Formula & Symmetry & Theory & Result \\
\hline
Y5Ir2Te2 (yttrium iridium telluride) & Cmce & r2SCAN+rVV10 & resistivity times mean free path along worst axis 108 ×10⁻¹⁶ Ω m²; spin polarisation of current 5 % \\
LaYGeS & R3m & r2SCAN+rVV10 & resistivity times mean free path along worst axis 76.2 ×10⁻¹⁶ Ω m² \\
intermetallic TiNi2Cu2 & Immm & r2SCAN & resistivity times mean free path along worst axis 12.2 ×10⁻¹⁶ Ω m² \\
intermetallic Mg3AgAu6 & P21/m & r2SCAN & resistivity times mean free path along worst axis 18.9 ×10⁻¹⁶ Ω m² \\
intermetallic Pd4Pt5 & Immm & r2SCAN & resistivity times mean free path along worst axis 5.26 ×10⁻¹⁶ Ω m²; spin polarisation of current -6 % \\
intermetallic CuAu8Zn2 & C2/m & r2SCAN & resistivity times mean free path along worst axis 11.6 ×10⁻¹⁶ Ω m² \\
Cs5PtSb2 (cesium platinum antimonide) & R-3m & r2SCAN+rVV10 & resistivity times mean free path along worst axis 136 ×10⁻¹⁶ Ω m²; spin polarisation of current -94 % \\
intermetallic Sr2Zn3In6 & P-62m & r2SCAN & resistivity times mean free path along worst axis 44.5 ×10⁻¹⁶ Ω m² \\
Nb3CSe3 & P21/m & r2SCAN & resistivity times mean free path along worst axis 72.0 ×10⁻¹⁶ Ω m² \\
intermetallic Ca8Cu2Zn & Cm & r2SCAN & resistivity times mean free path along worst axis 36.7 ×10⁻¹⁶ Ω m² \\
intermetallic CePdZn & P-62m & r2SCAN & resistivity times mean free path along worst axis 29.4 ×10⁻¹⁶ Ω m² \\
La2Pd4AgSb3 (lanthanum palladium silver antimonide) & P-4m2 & r2SCAN & resistivity times mean free path along worst axis 63.2 ×10⁻¹⁶ Ω m² \\